{"formula": "Sr2Mg5Ga3", "sg": "P-4m2, No. 115", "xc": "r2SCAN meta-GGA", "real part of the relative permittivity at 633 nm": -3.9, "Im(ε) at 633 nm": 23}
{"formula": "Sc2RhPd", "sg": "P4/mmm, No. 123", "xc": "r2SCAN meta-GGA", "real part of the relative permittivity at 633 nm": -3.3, "Im(ε) at 633 nm": 9.6}
{"formula": "BaPdPtSb2", "sg": "I4/mmm", "xc": "r2SCAN+rVV10", "real part of the relative permittivity at 633 nm": 1.8, "Im(ε) at 633 nm": 13}
{"formula": "BaPd2Zn2", "sg": "I4/mmm", "xc": "r2SCAN meta-GGA", "real part of the relative permittivity at 633 nm": -4.6, "Im(ε) at 633 nm": 13}
{"formula": "BaNiCuGe", "sg": "R3m, No. 160", "xc": "r2SCAN meta-GGA", "real part of the relative permittivity at 633 nm": -2.4, "Im(ε) at 633 nm": 11}
{"formula": "Hf8ON2", "sg": "C2/m, No. 12", "xc": "r2SCAN meta-GGA", "real part of the relative permittivity at 633 nm": 2.9, "Im(ε) at 633 nm": 16}
{"formula": "La2ScNiRh2Sn3", "sg": "Amm2, No. 38", "xc": "r2SCAN meta-GGA", "real part of the relative permittivity at 633 nm": 3.5, "Im(ε) at 633 nm": 23}
{"formula": "BaLa2Mg", "sg": "P4mm, No. 99", "xc": "r2SCAN meta-GGA", "real part of the relative permittivity at 633 nm": -10, "Im(ε) at 633 nm": 16}